Simulation summary

Mo(110) with a terrace F coverage of 0.9 nm⁻², etch step *MoO2 + *F → MoO2F(g) (the Mo is an adatom, and takes F from the terrace), A = 1.12 nm² per surface cell | r2SCAN+rVV10 | Bader charge of the reacting F atom at the transition state -0.74 e
fluorinated α-Al₂O₃(0001), θ(F) = 10.2 nm⁻², ligand transfer F* + AlCl(CH3)2 → CH3* + AlFCl(CH3), which hands CH3 to a top Al atom (originally bonded to 2 O and 2 F), A = 1.37 nm² per surface cell | r2SCAN+rVV10 (remark: the starting site has a lower form) | Bader charge of the reacting F atom at the transition state -0.93 e | Bader charge of the reacting C atom at the transition state -0.78 e
Ir(111) with a terrace F coverage of 8.8 nm⁻², etch step *IrF4 + *F → IrF5(g) (the Ir is an adatom, and takes F from the terrace), A = 1.02 nm² per surface cell | r2SCAN+rVV10 (remark: its electronic state is in doubt) | Bader charge of the reacting F atom at the transition state -0.57 e
bare Cu(100), etch step HF(g) → F (on 2 Cu) + H (on 2 Cu) (HF breaking its H-F bond), 1.01 nm² cell | r2SCAN+rVV10 | Bader charge of the reacting F atom at the transition state -0.69 e | Bader charge of the reacting H atom at the transition state 0.20 e
W(110) with a terrace F coverage of 3.5 nm⁻², etch step *WF2 + *F → WF3(g) (the W is an adatom, and takes F from the terrace), A = 1.13 nm² per surface cell | r2SCAN+rVV10 | Bader charge of the reacting F atom at the transition state -0.73 e